| compound | symmetry | method | remark | enthalpy of formation [eV per atom] |
|---|---|---|---|---|
| InB3N3Sb | Cm | HSE06 | doubtful: it relaxed to a cell whose proportions differ from the given one's by over 8% | -0.76 |
| Mo2Se3Te | P3m1 | rev-vdW-DF2 | - | -0.56 |